First-principles data

Ag2Au3Zn [P4/mmm] by MS-B86bl => computed bandgap 0.0 eV
zinc-blende AlP [F-43m], -2.4% biaxial strain in the (111) plane, other dimensions held by r²SCANh => computed bandgap 2.2 eV [observed: unstrained AlP (zinc blende, F-43m): band gap = 2.43 eV (298 K)]
Ti2TaGe2Si4 [C222] by DFT (r2SCAN) => computed bandgap 0.0 eV
PdCd3 [Fmmm] by TM => computed bandgap 0.0 eV
Ba2Ga3Si [P6/mmm], biaxial ε∥ = -3%, (11-20) plane by optB86b-vdW => computed bandgap 0.0 eV
HgCd3O4 [Pmmm], uniaxial [010] strain of -1.5% by hybrid DFT (HSE06) => computed bandgap 0.0 eV
wurtzite BP by DFT-PBEsol => computed bandgap 0.8 eV [observed: BP (F-43m): band gap = 2.1 eV]
InVO2 [R-3m], +1.5% shear strain between [0001] and [1-100] by HSE03 => computed bandgap 0.0 eV